First-principles data

[HISS] LuSbI6 (C2), sheet, 1 layer: E_vac − E_CBM = 3.30 eV
[vdW-DF3-opt2] Ge2SeTe(11-20) slab (R3m), 6.1-Å-thick slab: E_vac − E_CBM = 4.49 eV
[HSE06] TiSnPtS6 (Cm), 2D sheet, 1L: E_vac − E_CBM = 4.99 eV
[PBEsol] NaBH3(010) slab (P-1), 12.7-Å-thick slab: E_vac − E_CBM = 0.75 eV
[r2SCAN] BaSiTe3(001) slab (P-1), 7.9-Å-thick slab: E_vac − E_CBM = 3.78 eV
[HSE12s] NbO2(001) slab (P2_1/c), 10.1-Å-thick slab (remark: doubtful: this k-mesh is coarse for a metal): E_vac − E_CBM = 3.94 eV
[PBEsol] AcCuTeO6 (P312), (11-20) surface, 5.2 Å film: E_vac − E_CBM = 5.57 eV
[rVV10] HgGaTeI (P3m1), 2D sheet, 3L (remark: doubtful): E_vac − E_CBM = 4.31 eV